| formula | space group | case | theory | result |
|---|---|---|---|---|
| δ-WN | P-6m2 | strained +6.75% in shear between [0001] and [1-100] | r²SCAN | average nearest-neighbor distance 2.125 Å; shortest center-to-vertex distance in the W coordination polyhedron 2.125 Å; maximum first-shell W–neighbour separation r_max 2.278 Å |
| orthorhombic H4NiO2I2 | Pmna | pressure: 2.5 GPa | rev-vdW-DF2 | atomic volume 14 Å^3/atom |